At the SCAN level, C4HfSi2Zr (P3m1, no. 156) shows an onset of strong absorption (10 per μm) of 1.256 eV, a reflectance at 589 nm of 27.76 %, a refractive index at 589 nm of 2.850, an extinction coefficient at 589 nm of 0.979, a refractive index at 193 nm of 2.687 and an extinction coefficient at 193 nm of 2.118.
According to r²SCAN, Cd3Hg3Mg4S2Se8 (Pm, no. 6) has an onset of strong absorption (10 per μm) of 2.421 eV, a reflectance at 589 nm of 21.81 %, a refractive index at 589 nm of 2.707, an extinction coefficient at 589 nm of 0.327, a refractive index at 193 nm of 2.132 and an extinction coefficient at 193 nm of 1.587.
At the rMS-RPBEl level, As2SSe2 (C2/m) shows an onset of strong absorption (10 per μm) of 1.209 eV, a reflectance at 589 nm of 57.49 %, a refractive index at 589 nm of 5.558, an extinction coefficient at 589 nm of 3.048, a refractive index at 193 nm of 0.793 and an extinction coefficient at 193 nm of 1.522. In experiments on As2SSe2 (amorphous), the refractive index is 2.7 (at 1550 nm).
According to HSE, Ga4InSb5 (Imm2, no. 44) has an onset of strong absorption (10 per μm) of 1.824 eV, a reflectance at 589 nm of 45.14 %, a refractive index at 193 nm of 0.935 and an extinction coefficient at 193 nm of 2.479.
According to M11, AgC2CuN2O2 (P-1, no. 2) has an onset of strong absorption (10 per μm) of 8.886 eV, a reflectance at 589 nm of 7.053 %, a refractive index at 589 nm of 1.723, an extinction coefficient at 589 nm of 0.000, a refractive index at 193 nm of 1.909 and an extinction coefficient at 193 nm of 0.000.
According to HSE, AgBr5ClCs2Cu (I4mm, no. 107) (remark: doubtful) has an onset of strong absorption (10 per μm) of 0.489 eV, a reflectance at 589 nm of 24.32 %, a refractive index at 589 nm of 1.029, an extinction coefficient at 589 nm of 1.150, a refractive index at 193 nm of 2.019 and an extinction coefficient at 193 nm of 0.362.
At the HSE level, AsO8PZn3 (P1, no. 1) shows an onset of strong absorption (10 per μm) of 6.028 eV, a reflectance at 589 nm of 7.305 %, a refractive index at 589 nm of 1.741, an extinction coefficient at 589 nm of 0.000, a refractive index at 193 nm of 2.025 and an extinction coefficient at 193 nm of 0.227.
According to TASK, BeMgO4Zn2 (I-42m, no. 121) has an onset of strong absorption (10 per μm) of 5.237 eV, a reflectance at 589 nm of 7.096 %, a refractive index at 589 nm of 1.726, an extinction coefficient at 589 nm of 0.000, a refractive index at 193 nm of 1.828 and an extinction coefficient at 193 nm of 0.227.
At the mBEEF level, TeSe2O6 (P21/c) shows an onset of strong absorption (10 per μm) of 2.635 eV, a reflectance at 589 nm of 19.93 %, a refractive index at 589 nm of 2.613, an extinction coefficient at 589 nm of 0.002, a refractive index at 193 nm of 1.881 and an extinction coefficient at 193 nm of 1.061.
At the GGA-PBEsol level, O4Rb4Rh (C2/m, no. 12) shows an onset of strong absorption (10 per μm) of 1.790 eV, a reflectance at 589 nm of 33.60 %, a refractive index at 589 nm of 2.251, an extinction coefficient at 589 nm of 1.730, a refractive index at 193 nm of 1.740 and an extinction coefficient at 193 nm of 1.378.
At the GGA-PBEsol level, BeHg2Te5Zn2 (Pm, no. 6) shows an onset of strong absorption (10 per μm) of 1.784 eV, a reflectance at 589 nm of 39.45 %, a refractive index at 589 nm of 3.989, a refractive index at 193 nm of 1.253 and an extinction coefficient at 193 nm of 2.333.
According to rev-vdW-DF2, MoSSe (Pnnm, no. 58) has an onset of strong absorption (10 per μm) of 1.755 eV, a reflectance at 589 nm of 47.64 %, a refractive index at 589 nm of 5.237, an extinction coefficient at 589 nm of 1.052, a refractive index at 193 nm of 1.339 and an extinction coefficient at 193 nm of 2.068.
According to Hartree-Fock, CdMg2O5Zn2 (C2, no. 5) has an onset of strong absorption (10 per μm) of 11.31 eV, a reflectance at 589 nm of 3.955 %, a refractive index at 589 nm of 1.496, an extinction coefficient at 589 nm of 0.000, a refractive index at 193 nm of 1.549 and an extinction coefficient at 193 nm of 0.000.
According to HSE12, Al2BiGa4N8Sc (Pm, no. 6) has an onset of strong absorption (10 per μm) of 2.778 eV, a reflectance at 589 nm of 20.08 %, a refractive index at 589 nm of 2.624, an extinction coefficient at 589 nm of 0.000, a refractive index at 193 nm of 3.133 and an extinction coefficient at 193 nm of 1.559.
At the r²SCAN level, Al5GaSb6 (Pmm2, no. 25) shows an onset of strong absorption (10 per μm) of 2.158 eV, a reflectance at 589 nm of 39.10 %, a refractive index at 589 nm of 4.309, an extinction coefficient at 589 nm of 0.347, a refractive index at 193 nm of 0.744 and an extinction coefficient at 193 nm of 2.259.
At the TPSSh level, GeN4Y2Zn (Fmm2, no. 42) shows an onset of strong absorption (10 per μm) of 3.328 eV, a reflectance at 589 nm of 20.25 %, a refractive index at 589 nm of 2.637, an extinction coefficient at 589 nm of 0.001, a refractive index at 193 nm of 2.087 and an extinction coefficient at 193 nm of 1.592.
At the r²SCAN level, the Pt_Mg defect in ilmenite-type magnesium metagermanate (R-3, no. 148) (1 of 8 replaced) shows an onset of strong absorption (10 per μm) of 4.471 eV, a reflectance at 589 nm of 10.36 %, a refractive index at 589 nm of 1.949, an extinction coefficient at 589 nm of 0.006, a refractive index at 193 nm of 2.028 and an extinction coefficient at 193 nm of 0.352.
At the mBJ level, NaLiTi2Ir2Sn2 (P-4m2) shows an onset of strong absorption (10 per μm) of 1.613 eV, a reflectance at 589 nm of 58.37 %, a refractive index at 589 nm of 5.819, an extinction coefficient at 589 nm of 3.068, a refractive index at 193 nm of 1.712 and an extinction coefficient at 193 nm of 2.270.
At the HSE level, Mg3SSnTe3 (Cm, no. 8) shows an onset of strong absorption (10 per μm) of 2.039 eV, a reflectance at 589 nm of 40.98 %, a refractive index at 589 nm of 4.431, an extinction coefficient at 589 nm of 0.732, a refractive index at 193 nm of 1.873 and an extinction coefficient at 193 nm of 2.118.
According to GGA-PBEsol, PRhS (P213, no. 198) has an onset of strong absorption (10 per μm) of 1.909 eV, a reflectance at 589 nm of 53.40 %, a refractive index at 589 nm of 5.991, an extinction coefficient at 589 nm of 1.599, a refractive index at 193 nm of 1.670 and an extinction coefficient at 193 nm of 2.197.
According to v2-sregTM, IrP8Rh3 (P1, no. 1) has an onset of strong absorption (10 per μm) of 1.445 eV, a reflectance at 589 nm of 46.83 %, a refractive index at 589 nm of 5.019, an extinction coefficient at 589 nm of 1.237, a refractive index at 193 nm of 1.872 and an extinction coefficient at 193 nm of 2.356.
At the HSE level, zinc silicate phase II shows an onset of strong absorption (10 per μm) of 6.159 eV, a reflectance at 589 nm of 6.427 %, a refractive index at 589 nm of 1.679, an extinction coefficient at 589 nm of 0.000, a refractive index at 193 nm of 1.854 and an extinction coefficient at 193 nm of 0.172. As measured, Zn2SiO4 (willemite, R-3) has a refractive index of 1.69 (at 589 nm, single value).
At the GW (G0W0@HSE06) level, BaIn2O4 (P21/m) shows an onset of strong absorption (10 per μm) of 5.030 eV, a reflectance at 589 nm of 9.595 %, a refractive index at 589 nm of 1.897, an extinction coefficient at 589 nm of 0.000, a refractive index at 193 nm of 2.267 and an extinction coefficient at 193 nm of 0.455.
At the WC level, OSSn (P213, no. 198) shows an onset of strong absorption (10 per μm) of 1.797 eV, a reflectance at 589 nm of 31.89 %, a refractive index at 589 nm of 3.452, a refractive index at 193 nm of 2.179 and an extinction coefficient at 193 nm of 2.156.
According to r²SCAN, Cs2H2SSe (P-1) has an onset of strong absorption (10 per μm) of 4.184 eV, a reflectance at 589 nm of 8.105 %, a refractive index at 589 nm of 1.796, an extinction coefficient at 589 nm of 0.000, a refractive index at 193 nm of 1.831 and an extinction coefficient at 193 nm of 0.537.
According to HSE, Ba4Ge3N8Si (P-4, no. 81) has an onset of strong absorption (10 per μm) of 4.423 eV, a reflectance at 589 nm of 15.75 %, a refractive index at 589 nm of 2.316, an extinction coefficient at 589 nm of 0.000, a refractive index at 193 nm of 2.693 and an extinction coefficient at 193 nm of 1.187.
According to HSEsol, Ba4S12Sn3Te (Pm, no. 6) has an onset of strong absorption (10 per μm) of 2.352 eV, a refractive index at 193 nm of 2.297 and an extinction coefficient at 193 nm of 2.424.
According to GGA-PBEsol, TlKS (Pnma) has an onset of strong absorption (10 per μm) of 2.325 eV, a reflectance at 589 nm of 27.99 %, a refractive index at 589 nm of 3.223, an extinction coefficient at 589 nm of 0.260, a refractive index at 193 nm of 1.008 and an extinction coefficient at 193 nm of 1.281.
At the TASK level, AgCuLi10O8 (C2/m, no. 12) shows an onset of strong absorption (10 per μm) of 2.330 eV, a reflectance at 589 nm of 18.13 %, a refractive index at 589 nm of 2.438, an extinction coefficient at 589 nm of 0.303, a refractive index at 193 nm of 1.481 and an extinction coefficient at 193 nm of 0.026.
At the M05-2X level, Cu4GeS8TiZn2 (Pm, no. 6) shows an onset of strong absorption (10 per μm) of 5.510 eV, a reflectance at 589 nm of 15.86 %, a refractive index at 589 nm of 2.324, an extinction coefficient at 589 nm of 0.000, a refractive index at 193 nm of 3.086 and an extinction coefficient at 193 nm of 1.171.
At the GGA-PBEsol level, Ge2In3N8YZn2 (C2, no. 5) shows an onset of strong absorption (10 per μm) of 2.451 eV, a reflectance at 589 nm of 22.94 %, a refractive index at 589 nm of 2.798, an extinction coefficient at 589 nm of 0.313, a refractive index at 193 nm of 2.156 and an extinction coefficient at 193 nm of 1.555.
According to r²SCAN+rVV10, C4CuN6 (P42/mnm, no. 136) has an onset of strong absorption (10 per μm) of 4.885 eV, a reflectance at 589 nm of 9.045 %, a refractive index at 589 nm of 1.860, an extinction coefficient at 589 nm of 0.014, a refractive index at 193 nm of 1.669 and an extinction coefficient at 193 nm of 1.597.